compound & system & theory & remark & apparent barrier (transition state vs. separated reactants) [eV] & E$_a$ from the adsorbed state [eV] & change in transition-state energy on inhibition, inhibited minus uninhibited, most favourable site on each surface [eV] \\
\hline
OH-terminated amorphous SiO$_2$ (4.1 OH nm⁻²) & reaction O-H* + Hf(MeCp)2Me(OMe) → O-Hf(MeCp)2(OMe)* + CH4 (Hf(MeCp)2Me(OMe) = methoxo(methyl)bis(methylcyclopentadienyl)hafnium) at a full inhibitor layer of butylphosphonic acid (bound by BuPO3H2 + OH* → PC4H10O3* + H2O; 3.4 per nm²), 1.45 nm² surface unit cell & rev-vdW-DF2//r²SCAN+rVV10 & not checked against measurements; from a constrained structure, not a true saddle; one patch of a glass that a learned potential made; the slab has a lower form & 4.02 & 4.98 & 4.74 \\